{"compound": "ordered Cd0.8Hg0.2O", "space_group": "I4/m, no. 87", "method": "PBEsol", "atomic volume [Å³/atom]": 13}
{"compound": "InAl3P2As2", "space_group": "P3m1, no. 156", "system": "neutral V_As defect (next to 4 Al), 32-atom supercell, referenced to the pure elements", "method": "vdW-DF2", "defect formation enthalpy ΔHf [eV]": 3.7}
{"compound": "Ni2PTe2", "space_group": "P63/mmc, no. 194", "system": "two-dimensional crystal, 1L nanosheet", "method": "MACE-MPA-0 (machine-learned potential)", "remark": "doubtful: it includes the strain energy of another functional's geometry", "formation enthalpy [eV atom⁻¹]": -0.3}
{"compound": "Mg3TiZn8", "space_group": "P3m1, no. 156", "system": "Sn_Mg defect (next to 4 Mg and 12 Zn), site fraction 1/9", "method": "r2SCAN", "ΔE_sub [eV]": 0.8}
{"compound": "Ba2CoN2", "space_group": "I4/mmm, no. 139", "method": "HSE06", "calculated Eg [eV]": 0.0}
{"compound": "Zr2TiPdNi3P4", "space_group": "Pm, no. 6", "method": "SevenNet-l3i5 (machine-learned potential)", "atomic volume [Å³/atom]": 15}
{"compound": "Sn2OF5", "space_group": "C2/m, no. 12", "system": "S_O defect, site fraction 1/4", "method": "AM05", "remark": "doubtful: it includes the strain energy of another functional's geometry", "ΔE_sub [eV]": 2.6}
{"compound": "Ag2In2GeO6", "space_group": "C2/m, no. 12", "system": "F_O defect (4-fold site), site fraction 1/18", "method": "r2SCAN", "ΔE_sub [eV]": -0.4}